Calculated properties

formula	space group	case	functional	remark	result
AcLaTl2Te3Se	C2/m	biaxial ε∥ = -0.5%, (001) plane	HSE06	-	volume per atom 38 Å^3/atom
MnCo3Ga2	P-3m1	-	BEEF-vdW	-	DOS within ~0.4 eV of EF 0.639 states/eV per atom; maximum atom-resolved spin moment 2.958 Bohr magnetons
Rb2KI3Br6	C2/m	-	PBEsol	-	volume per atom 36 Å^3/atom
Fe2Pd3Ni3	Pmmm	biaxial ε∥ = -3%, (001) plane	EAM (force field)	-	volume per atom 13 Å^3/atom
PtCo3	Pm-3m	-2.4% biaxial strain in the (110) plane, other dimensions held	TM	-	DOS within ~0.2 eV of EF 1.064 states/eV per atom; Fermi-surface average of vF 3.204 10⁵ m/s; spin polarisation in the vicinity of the Fermi level -64.39 %; maximum atom-resolved spin moment 1.762 Bohr magnetons
n-decane (C10H22)	-	-	optB88-vdW	doubtful	hole effective mass (harmonic mean over directions) 2.550 m_0
Sc4PSe3	I4/mmm	-	PBEsol	-	volume per atom 19 Å^3/atom
Fe3Pd5	P4/mmm	-	r²SCAN	-	calculated band gap Eg 0.0 eV
TaCo4Ge5	P4/mmm	-	HSE06	-	net spin moment 0.4 Bohr magnetons per atom
Ag4Sb	C2/m	-	PBEsol	-	volume per atom 18 Å^3/atom
Ge7Si6C	R3m	external pressure of 4 GPa	PBEsol	-	DOS within ~0.4 eV of EF 0.093 states/eV per atom
LiCd2GaS4	I-4	biaxial ε∥ = +1.5%, (001) plane	PBEsol+D3(BJ)	-	effective mass of electrons 0.21 m_0
AuBi2S3F	P2_1/m	-	PET-MAD-S 1.6 (machine-learned potential)	-	formation energy from the elements -0.6 eV/atom
Ru6Cu2IrCo6	Cm	-0.8% strain applied along the [001] axis	HISS	not the ground state	calculated band gap Eg 0.0 eV
Cu2HgSnS3Se	Cm	-	LDA	doubtful: it includes the strain energy of another functional's geometry	formation energy from the elements -0.4 eV/atom
CeSF	P4/nmm	-	PBEsol	-	spin polarisation in the vicinity of the Fermi level 95.60 %; maximum atom-resolved spin moment 0.867 Bohr magnetons
ordered Ge0.5Sn0.5Se0.75Te0.25	P4mm	-	r²SCAN	-	D_calc 5.828 g cm⁻³; average nearest-neighbour interatomic distance 2.730 Å; lattice constant a 4.196 Å; cell length c 12.09 Å; average of the 6 shortest interatomic distances from the Ge site 2.976 Å
In2Te	Cmcm	at 1 GPa	HSE06	-	DOS within ~0.2 eV of EF 0.273 states/eV per atom
Mg5AgIn	P4/mmm	-	GAM	-	bulk elastic modulus 41 GPa
CoPtNi3Al3	Amm2	+1.5% biaxial strain in the (010) plane	r²SCAN	-	longest Al bond length in the first coordination shell 2.826 Å; εzz (z normal to the (010) plane) -1.025 %
α-BeI2	Ibam	-	HSE06@PBE	-	calculated Eg (direct) 4.998 eV
NaLu2NbO6	P2_1/c	-	PBEsol	-	D_calc 7.596 g cm⁻³; average nearest-neighbour interatomic distance 2.035 Å; lattice constant a 5.319 Å; b 5.612 Å; cell length c 9.680 Å; interaxial angle β in the conventional cell 121.8 °
NiSiP2	P-4m2	biaxial ε∥ = +0.5%, (001) plane	MACE-MPA-0 (machine-learned potential)	-	volume per atom 17 Å^3/atom
RuCo2Ni2Si10	R3m	-	MACE-MPA-0 (machine-learned potential)	-	formation energy from the elements -0.4 eV/atom